Formula	Space group	System	Method	Remark	Result
reaction NbCl$_3$(g) + e⁻ → NbCl$_2$⁻(g) + Cl(g)	-	-	PBE0-D3(BJ)//ωB97X-D3(BJ)	not checked against measurements; a ground state's spin is unsure	thermochemical threshold at 0 K 3.21 eV
the reaction AlH2(acac)* → AlH2* + acac* on Al/Co-terminated CoAl(110)	-	acac: acetylacetonate	r2SCAN+rVV10//rev-vdW-DF2	the same calculation in rev-vdW-DF2 missed its lab check; a much lower path may exist; the slab's lower magnetic state isn't used	forward barrier E$_a$,fwd, referenced to the adsorbed reactant 1.93 eV; energy of the activated complex relative to the reactant in the gas phase -2.09 eV
zincblende InP	-	Ga incorporated on the P sublattice, charge -2, atom: In with 1 Ga at 2.50 Å and 3 P at 2.60 Å, 2.5 Å from the defect	r2SCAN ΔSCF	such values missed their lab check, which had only other elements; one k-point can split like atoms by about 0.3 eV	In 3d core-level shift relative to the perfect crystal -1.17 eV; In 3d initial-state CLS vs. defect-free bulk -1.07 eV; final-state contribution to the In 3d core-level shift relative to the perfect crystal -0.10 eV
4H-SiC	P63mc	N on C's site next to interstitial N, 4H polytype, charge +1, spin 1/2, on the quasi-cubic site of C, about Cs symmetry, nucleus: N with 1 C at 1.38 Å and 2 Si at 1.67 to 1.72 Å, part of the defect, 1.38 Å from the atom with the most spin	r2SCAN on HSE06 geometries	in a test radical the isotropic part was over 25% off the all-electron value	a$_{iso}$(¹⁴N) 1.96 MHz; nitrogen-14 anisotropic hyperfine parameter (A∥ − a)/2 4.23 MHz
underdense amorphous InGaZnO$_4$ of density 4.75 g/cm³	-	In atom (neighbours O at 2.05, 2.12, 2.16 and 2.24 Å; nearest metal Ga at 2.98 Å; 1.83 Å from the defect) with the most spin in its sphere at an O vacancy (charge +1; the missing O was bonded to 3 In; nearest metals In at 1.8 Å, In at 2.0 Å, In at 2.2 Å, Zn at 3.2 Å and Zn at 3.4 Å)	LAK on r2SCAN geometries	not checked against measurements; a learned potential made the glass; the isotropic part lacks core polarization; this form is never the stable one in HSE06	A$_{iso}$(¹¹⁵In) 2304 MHz; principal hyperfine parameter A$_{ii}$ of ¹¹⁵In (smallest in magnitude) 2218 MHz; intermediate-magnitude principal value of the ¹¹⁵In hyperfine tensor 2221 MHz; largest-magnitude principal value of the ¹¹⁵In hyperfine tensor 2474 MHz
orthorhombic ScSi	Cmcm	Sc-site vacancy	RPBE	the same calculation in r2SCAN missed its lab check on diffusion in compounds	migration barrier along the a axis 2.09 eV; Q$_a$ (E$_f$ + E$_m$), stoichiometric crystal at 300 °C 4.03 eV; E$_m$ along b 2.64 eV; Q$_b$ (formation plus migration), stoichiometric composition at 300 °C 4.58 eV; E$_m$ along c 2.09 eV; activation energy for diffusion along c (formation + migration), stoichiometric crystal at 300 °C 4.03 eV
W on Ta's site in amorphous TaN	-	mean over sites	RPBE on r2SCAN geometries	not checked against measurements; a learned potential made the glass	substitution energy relative to bulk W and bulk Ta 1.49 eV
splitting of SiF$_3$–CH$_3$ (a cluster mimicking low-k organosilica) at the Si–C bond by OH⁻ under aqueous conditions	-	2 additional explicit water molecules, 1 M etchant, associative mechanism	ωB97M-V/C-PCM//B3LYP-D4	this method missed its lab check	reactant-complex free energy at 25 °C, referenced to the free reactants 34.6 kJ/mol; Gibbs energy of activation for TS1 measured from the separated reactants (Si-O formation and H transfer, 25 °C) 37.8 kJ/mol; G$_{rel}$ of the intermediate (adduct, 25 °C, separated reactants as reference) -68.5 kJ/mol; Gibbs energy of the second transition state relative to the separated reactants (Si-O forms, Si-C breaks and H transfer, 25 °C) 73.8 kJ/mol; ΔG of the product complex vs. separated reactants (25 °C) -168.9 kJ/mol